Simulation summary

Compound	Symmetry	Case	Method	Remark	Result
BBaPd4	Pnma, #62	substitutional Pt on the Pd site (Pt(Pd)) (11-fold site), substitution level 1/16	MS-B86bl	-	density of states within about 0.4 eV of the Fermi level 0.294 states/eV per atom
Ba3InO	R-3m	-	HSE06 hybrid DFT	-	density of states within about 0.4 eV of the Fermi level 0.690 states/eV per atom
In9LaY2	P4/mmm, #123	substitutional Ta on the Y site (Ta(Y)), substitution level 1/4	optB88-vdW	-	density of states within about 0.4 eV of the Fermi level 0.457 states/eV per atom
AlC3RuTi5	R3m, #160	substitutional N on the C site (N(C)) (site 3 of 3), substitution level 1/12	optPBE-vdW	-	density of states within about 0.4 eV of the Fermi level 0.476 states/eV per atom
Ta4AlC3	P63/mmc	Pd substituting for Ta (6-fold site), 3.12% Pd	TM	-	density of states within about 0.4 eV of the Fermi level 0.315 states/eV per atom
AlCuNiZn	P4mm, #99	neutral Cu-on-Zn antisite defect (Cu(Zn)), 32-atom host supercell	DFT (PBEsol)	-	density of states within about 0.4 eV of the Fermi level 0.358 states/eV per atom
AuPt	P4/nmm, #129	neutral Au vacancy (V(Au)), 36-atom host supercell	HISS	-	density of states within about 0.4 eV of the Fermi level 0.488 states/eV per atom
MoSiZr	Pnma, #62	-	DFT-LDA	-	density of states within about 0.4 eV of the Fermi level 0.490 states/eV per atom
Nb5Si3	P63/mcm	W substituting for Si, 1 in 12	HSE06 hybrid DFT	-	density of states within about 0.4 eV of the Fermi level 0.453 states/eV per atom
As2Rh2Y	P4/nmm, #129	-	r²SCAN+SOC	-	density of states within about 0.4 eV of the Fermi level 0.523 states/eV per atom
PtV7	Im-3m, #229	substitutional Al on the Pt site (Al(Pt)), substitution level 1/4	HSE06 hybrid DFT	-	density of states within about 0.4 eV of the Fermi level 0.835 states/eV per atom
In7Pd3	Im-3m, #229	substitutional As on the Pd site (As(Pd)), substitution level 1/12	HSE06 hybrid DFT	doubtful	density of states within about 0.4 eV of the Fermi level 0.212 states/eV per atom
Ge5Mo3Si3V	Pm, #6	-	r2SCAN meta-GGA	-	density of states within about 0.4 eV of the Fermi level 0.258 states/eV per atom
Al2CN5Ti8	P-3m1, #164	substitutional Ga on the Al site (Ga(Al)), doped with 25% gallium	OFR2	-	density of states within about 0.4 eV of the Fermi level 0.349 states/eV per atom
Mg3TiRh4	P4/mmm	-	SCAN	-	density of states within about 0.4 eV of the Fermi level 0.383 states/eV per atom
Ge9Si5Sn2	Cm, #8	substitutional Bi on the Ge site (Bi(Ge)) (site 2 of 9), substitution level 1/27	r2SCAN meta-GGA	-	density of states within about 0.4 eV of the Fermi level 0.163 states/eV per atom
Sc3Ru3Ge2Si	P-62m	neutral Sc-on-Ru antisite, 27-atom cell	DFT (PBEsol)	-	density of states within about 0.4 eV of the Fermi level 0.427 states/eV per atom
Ge3Ni4SiY2	P-4m2, #115	substitutional Pt on the Ni site (Pt(Ni)) (site 2 of 3), substitution level 1/16	HSE06 hybrid DFT	-	density of states within about 0.4 eV of the Fermi level 0.385 states/eV per atom
rocksalt niobium carbide	Fm-3m, #225	-	rev-vdW-DF2	-	density of states within about 0.4 eV of the Fermi level 0.370 states/eV per atom
LaYSbTe	R3m	neutral Sb vacancy, 28-atom cell	HISS	-	density of states within about 0.4 eV of the Fermi level 0.396 states/eV per atom
Ru9Ir5	P3m1	Co substituting for Ru (site 4 of 9), 11.1% Co	PBEsol+SOC	-	density of states within about 0.4 eV of the Fermi level 0.948 states/eV per atom; largest spin moment on one atom 1.444 μB; largest orbital moment on one atom, in size 0.080 μB
Ti5Al2C3	R-3m	-	v2-sregTM	-	density of states within about 0.4 eV of the Fermi level 0.342 states/eV per atom
Au2Nb	P6/mmm, #191	substitutional Sb on the Nb site (Sb(Nb)), doped with 16.7% antimony	HSE06 hybrid DFT	-	density of states within about 0.4 eV of the Fermi level 0.360 states/eV per atom
AlPt2	Pnma, #62	substitutional Sn on the Al site (Sn(Al)), substitution level 1/8	N12	-	density of states within about 0.4 eV of the Fermi level 0.353 states/eV per atom
Mg3Pd12Ga	P4/mmm	-	r2SCAN meta-GGA	-	density of states within about 0.4 eV of the Fermi level 0.784 states/eV per atom
NSnTi2	P6_3/mmc, #194	neutral Ti vacancy (V(Ti)), 32-atom host supercell	HSE06 hybrid DFT	-	density of states within about 0.4 eV of the Fermi level 0.477 states/eV per atom
TaSi2 (tantalum disilicide)	P3_112, #151	-	HSEsol	doubtful: the average over energy may be far from the value at the Fermi level itself, and can even change the other way	density of states within about 0.4 eV of the Fermi level 0.248 states/eV per atom
rocksalt indium arsenide	Fm-3m, #225	substitutional Sn on the In site (Sn(In)), substitution level 1/16	TASK	-	density of states within about 0.4 eV of the Fermi level 0.491 states/eV per atom
IrO4Ti	I4_1md, #109	-	DFT (PBEsol)	-	density of states within about 0.4 eV of the Fermi level 0.429 states/eV per atom; shear modulus (Hill average) 85.93 GPa; Young's modulus (Hill average) 232.2 GPa; elastic constant C11 495.0 GPa; elastic constant C12 50.37 GPa; elastic constant C13 228.1 GPa
GaPt6Y	P4/mmm, #123	substitutional Pd on the Pt site (Pd(Pt)) (next to 2 Ga, 8 Pt and 2 Y), substitution level 1/24	r2SCAN meta-GGA	-	density of states within about 0.4 eV of the Fermi level 0.578 states/eV per atom
Mo2NiRuSi2	R3m, #160	neutral Ru vacancy (V(Ru)), 24-atom host supercell	BEEF-vdW	-	density of states within about 0.4 eV of the Fermi level 0.772 states/eV per atom; net spin moment of the cell 0.001 μB; largest spin moment on one atom 0.000 μB
ZrB2 (zirconium diboride)	P-3m1, #164	-	DFT-LDA	-	density of states within about 0.4 eV of the Fermi level 0.098 states/eV per atom